DFT results

compound & symmetry & experiment & method & shear modulus μ [GPa] & modulus of elasticity [GPa] \\
\hline
CsSc8Ge4N3 & P4/mmm & - & r²SCAN & 33 & 82 \\
trigonal cesium hafnium arsenide CsHf$_{2}$As$_{3}$ & P$\bar{3}$m1 & - & r2SCAN+rVV10 & 40 & 99 \\
tetragonal barium copper oxide BaCu$_{2}$O$_{4}$ & P4/mnc & - & r2SCAN+U & 25 & 67 \\
Tm2YSiO5N & Cmc21 & - & r²SCAN & 81 & 208 \\
MgRhSb & F-43m & - & r2SCAN+rVV10 & 37 & 100 \\
scheelite-type calcium molybdate & - & shear modulus = 40 GPa (tetragonal, single crystal, 298 K, Hill average of single-crystal constants, adiabatic, ultrasonic pulse), Young's modulus = 103 GPa & r2SCAN+U & 41 & 105 \\
NiSe6I2 & P-1 & - & r2SCAN+rVV10 & 13 & 31 \\
rhombohedral Si$_{2}$O & R$\bar{3}$m & - & r²SCAN & 56 & 140 \\
cubic barium rhenium oxide BaReO$_{3}$ & Pm$\bar{3}$m & - & r²SCAN & 101 & 258 \\
orthorhombic In$_{2}$BiO$_{3}$F$_{3}$ & Pnma & - & r2SCAN+rVV10 & 39 & 104 \\
double perovskite TaGaCa$_{2}$O$_{6}$ & - & - & r²SCAN & 97 & 248 \\
Co5Ge & Cmme & - & r²SCAN & 86 & 223 \\
RbSc13Ti6S32 & P2/m & - & PBEsol & 14 & 34 \\
monoclinic Ta$_{2}$Sc$_{7}$RbB$_{16}$O$_{2}$ & P2/m & - & r2SCAN+rVV10 & 175 & 407 \\
monoclinic Cu$_{3}$BaSi$_{4}$O$_{12}$ & C2/m & - & r2SCAN+U & 45 & 119 \\
tetragonal CuZr$_{2}$Si$_{2}$PSe & P4/nmm & - & r2SCAN+rVV10 & 81 & 198 \\
tetragonal scandium tantalum oxide Sc$_{2}$Ta$_{7}$O$_{2}$ & I4/mmm & - & r²SCAN & 71 & 190 \\
orthorhombic AlK$_{2}$BrCl$_{4}$ & Pbcm & - & r2SCAN+rVV10 & 5 & 13 \\
tetragonal mercury(II) molybdate (HgMoO$_{4}$) & I4$_{1}$/a & - & r2SCAN+U & 13 & 36 \\
triclinic TaLi$_{11}$RbSb$_{3}$S$_{16}$ & P$\bar{1}$ & - & r2SCAN+rVV10 & 11 & 29 \\
monoclinic CaSi$_{2}$O$_{5}$ & - & - & r²SCAN & 77 & 202 \\
tetragonal CrLiGeO$_{4}$ & P4$_{1}$22 & - & r2SCAN+U & 98 & 247 \\
orthorhombic yttrium chromium boride Y$_{2}$CrB$_{6}$ & Pbam & - & r²SCAN & 182 & 412 \\
tetragonal CaY$_{6}$ZrCON$_{6}$ & No. 123 & - & r2SCAN+rVV10 & 129 & 309 \\
trigonal Zr$_{29}$Si$_{8}$C$_{8}$N$_{30}$ & P$\bar{3}$m1 & - & r²SCAN & 180 & 435 \\
LaMgGa & P-62m & - & r²SCAN & 37 & 90 \\
CsSn2Ge3 & C2/m & - & r²SCAN & 29 & 69 \\
tetragonal Co$_{5}$ZnAl$_{4}$ intermetallic & P4/mmm & - & r²SCAN & 117 & 278 \\
orthorhombic Zn$_{3}$Mg$_{2}$CuLi$_{4}$Rb$_{5}$TeS$_{9}$ & Imm2 & - & r2SCAN+rVV10 & 20 & 51 \\
tetragonal magnesium indium aluminum telluride Mg$_{5}$InAl$_{9}$Te$_{20}$ & I$\bar{4}$ & - & r2SCAN+rVV10 & 17 & 42 \\
La2AuSb4 & P-4m2 & - & PBEsol & 31 & 81 \\
monoclinic cobalt nickel germanide CoNi$_{2}$Ge$_{4}$ & C2/m & - & r²SCAN & 60 & 157 \\